Calculated properties

CaScCu₂Ge₂ (P3̄m1, #164)
functional: PBEsol
density of states within about 0.2 eV of the Fermi level: 0.396 states/eV per atom